Crystal & Space group & Theory & Result \\
\hline
tetragonal ordered Sr₀.₈Ca₀.₂Mg & #123 & r2SCAN & elastic shear modulus 13.1 GPa; Young modulus 32.7 GPa; Poisson ratio (ν) 0.25; theoretical density 2.37 g/cm^3; bulk modulus B 21.5 GPa; universal elastic anisotropy (AU) 2.2 \\
rhombohedral LiSnF₃ & #160 & r2SCAN & electric field gradient Vzz at Li 0.096 ×10²¹ V/m²; Li-site field-gradient asymmetry parameter 0.00; absolute value of eQV_zz/h at the lithium nucleus 0.093 MHz; Li NQR frequency ν_NQR (highest line) 0.046 MHz; electric field gradient Vzz at Sn -25.6 ×10²¹ V/m²; Sn-site field-gradient asymmetry parameter 0.00 \\
Sr13Al6Si8O & C2/m & r2SCAN & Bader volume averaged over Sr sites 21.5 Å³; Bader volume averaged over Al sites 20.1 Å³; Bader volume averaged over Si sites 46.8 Å³; Bader volume averaged over O sites 16.7 Å³ \\
Hf2MnFe & Fm-3m & r2SCAN + spin-orbit coupling & local orbital moment on Hf for spin quantisation along the a axis -0.047 μ_B; local orbital moment on Mn for spin quantisation along the a axis -0.052 μ_B; local orbital moment on Fe for spin quantisation along the a axis 0.070 μ_B \\